Simulation summary

Calculations on V12PtSn3 (space group Pmmm) with r2SCAN meta-GGA yield a N(E$_{F}$) with SOC of 0.97 per eV per atom.

With r2SCAN meta-GGA, we obtain for Cu$_{3}$Au$_{2}$Zn$_{2}$ (space group C2/m) a N(E$_{F}$) with SOC of 0.27 per eV per atom.

With r2SCAN+rVV10, we obtain for Ag$_{2}$Pd$_{3}$Te$_{8}$ (space group C2/m) a N(E$_{F}$) with SOC of 0.45 per eV per atom.

With r2SCAN meta-GGA, we obtain for CsTlPb (space group Cm) a N(E$_{F}$) with SOC of 0.41 per eV per atom.

With r2SCAN meta-GGA, we obtain for Rh2AuSn4 (space group R-3m) a N(E$_{F}$) with SOC of 0.38 per eV per atom.

With r2SCAN meta-GGA, we obtain for HfPd$_{7}$As$_{2}$ (space group I4/mmm) a N(E$_{F}$) with SOC of 0.47 per eV per atom.

With r2SCAN meta-GGA, we obtain for HfNb$_{2}$Pd$_{5}$Pt$_{4}$ (space group I4/mmm) a N(E$_{F}$) with SOC of 0.40 per eV per atom.

Calculations on Ta$_{5}$Cr (space group C2/m) with r2SCAN meta-GGA yield a N(E$_{F}$) with SOC of 1.12 per eV per atom and a cohesion energy calculated with SO coupling of 6.78 eV per atom.

Calculations on Ta$_{3}$FeRu$_{2}$ (space group Cmmm) with r2SCAN meta-GGA yield a N(E$_{F}$) with SOC of 0.48 per eV per atom and a cohesion energy calculated with SO coupling of 6.87 eV per atom.

With r2SCAN+rVV10, we obtain for ZnIn2Bi (space group R3m) a N(E$_{F}$) with SOC of 0.38 per eV per atom.

With r2SCAN meta-GGA, we obtain for Ni$_{5}$AlSb (space group P4/mmm) a N(E$_{F}$) with SOC of 0.34 per eV per atom.

With r2SCAN meta-GGA, we obtain for Sr6Pd2Au (space group P-31m) a N(E$_{F}$) with SOC of 0.57 per eV per atom.

Calculations on TaFeIrGa (space group F$\bar{4}$3m) with r2SCAN meta-GGA yield a N(E$_{F}$) with SOC of 0.30 per eV per atom.

Calculations on SrIrGe (space group P6$_{3}$/mmc) with r2SCAN meta-GGA yield a N(E$_{F}$) with SOC of 0.69 per eV per atom.

With r2SCAN meta-GGA, we obtain for YTi$_{2}$Ir$_{3}$ (space group P4/mmm) a N(E$_{F}$) with SOC of 0.24 per eV per atom and a cohesion energy calculated with SO coupling of 6.35 eV per atom.

With r2SCAN meta-GGA, we obtain for Pt15AlSn4 (space group P4/mmm) a N(E$_{F}$) with SOC of 0.39 per eV per atom.

With r2SCAN meta-GGA, we obtain for BaZnSn (space group P63/mmc) a N(E$_{F}$) with SOC of 0.22 per eV per atom.

With r2SCAN meta-GGA, we obtain for Pt$_{6}$Ge$_{2}$Si (space group P$\bar{6}$2m) a N(E$_{F}$) with SOC of 0.21 per eV per atom.

Calculations on HfNb$_{3}$Mn$_{8}$ (space group Cm) with r2SCAN meta-GGA yield a N(E$_{F}$) with SOC of 0.76 per eV per atom and a cohesion energy calculated with SO coupling of 4.33 eV per atom.

With r2SCAN meta-GGA, we obtain for Sr$_{3}$Pt$_{3}$Zn$_{8}$ (space group Immm) a N(E$_{F}$) with SOC of 0.41 per eV per atom.

Calculations on K2PaNpS4 (space group P2/m) with r2SCAN+rVV10 yield a N(E$_{F}$) with SOC of 0.37 per eV per atom.

Calculations on Hf3Ru4Zn (space group P4/mmm) with r2SCAN meta-GGA yield a N(E$_{F}$) with SOC of 0.40 per eV per atom and a cohesion energy calculated with SO coupling of 6.16 eV per atom.

Calculations on Ti$_{12}$Nb$_{6}$Ir (space group R$\bar{3}$) with r2SCAN meta-GGA yield a N(E$_{F}$) with SOC of 0.78 per eV per atom and a cohesion energy calculated with SO coupling of 5.30 eV per atom.

With r2SCAN meta-GGA, we obtain for Ir2MnGa (space group Fm-3m) a N(E$_{F}$) with SOC of 0.46 per eV per atom.

With r2SCAN+rVV10, we obtain for Ce$_{5}$Sb$_{3}$ (space group P6$_{3}$/mcm) a N(E$_{F}$) with SOC of 0.62 per eV per atom.

Calculations on Y$_{4}$Ag$_{3}$Sn (space group I4/mmm) with r2SCAN meta-GGA yield a N(E$_{F}$) with SOC of 0.60 per eV per atom.

With r2SCAN+rVV10, we obtain for K$_{3}$AuI (space group P2$_{1}$/m) a N(E$_{F}$) with SOC of 0.24 per eV per atom.

With r2SCAN+rVV10, we obtain for Ba2InMnTe5 (space group Cmc21, #36) a N(E$_{F}$) with SOC of 0.27 per eV per atom.

Calculations on Hf$_{2}$TaSn (space group P4/mmm) with r2SCAN meta-GGA yield a N(E$_{F}$) with SOC of 0.55 per eV per atom.

With r2SCAN meta-GGA, we obtain for Y$_{3}$Pt$_{2}$AuZn$_{3}$ (space group P$\bar{6}$2m) a N(E$_{F}$) with SOC of 0.66 per eV per atom.

With r2SCAN meta-GGA, we obtain for CaBi$_{2}$RhO$_{6}$ (space group P2$_{1}$/c) a N(E$_{F}$) with SOC of 0.23 per eV per atom.

With r2SCAN+rVV10, we obtain for CaNi4Bi12 (space group Im-3) a N(E$_{F}$) with SOC of 0.56 per eV per atom.